Formula  Theory  d_min(Br–Sc), adsorbate Br to surface Sc [Å]  d_min(Si–Sc), adsorbate Si to surface Sc [Å]  Longest Br-Si bond length in the adsorbate [Å]
SiBr₃ surface species on ScSi(010) with Sc and Si in the topmost layer (axis lengths c < a < b)  rev-vdW-DF2  2.72  2.69  2.65